* cesium hexafluoroiridate(IV) (Fm-3m, cubic), biaxially strained by +1% in the (111) plane: r2SCAN (remark: doubtful) density of states within about 0.2 eV of the Fermi level 0.913 states/eV per atom, energy relative to the unstrained cell 0.029 meV/atom
* Ti2Cu2WRu3 (P4mm), on the lattice of Ta2Ti2WRu3: r²SCAN+SOC density of states within about 0.2 eV of the Fermi level 0.660 states/eV per atom
* LaNiCoSn₂ (P4/nmm, tetragonal): PBEsol density of states within about 0.2 eV of the Fermi level 0.696 states/eV per atom, spin polarisation near the Fermi level 10.99 %, largest spin moment on one atom 0.596 μB
* HfZr₃Ni₂Ge₂Si₂ (Cm, monoclinic), biaxially strained by -1.5% in the (010) plane: PBEsol (remark: doubtful: the average over energy may be far from the value at the Fermi level itself, and can even change the other way) density of states within about 0.2 eV of the Fermi level 0.545 states/eV per atom